* SiH2Cl2 on α-cristobalite SiO2(101) with 2.4 trimethylsiloxy and 2.4 OH groups per nm², 0.61 intact molecules per nm²: HSE06-D3//r2SCAN+rVV10 (remark: not checked against measurements; distant slab atoms move, so it may depend on the cell's size; one of several forms of this termination) ΔE_ads (negative means binding) -0.54 eV
* InMe3 adsorbed on bare Si(100), with buckled dimers (p(2×2)), 0.85 intact molecules per nm²: r2SCAN+rVV10 (remark: this method missed its lab check; at best metastable, as a reacted form is lower in r2SCAN+rVV10) ΔE_ads (negative means binding) -0.71 eV